Simulation summary

With r²SCAN+rVV10, we obtain for the reaction EtSH → C2H5S* + H* (by C-H scission; EtSH = ethanethiol) on bare Mo(110) (1.12 nm² cell) a Bader charge of the reacting Mo atom at the transition state of 0.21 e, a Bader charge of the reacting C atom at the transition state of -0.25 e and a Bader charge of the reacting H atom at the transition state of -0.12 e.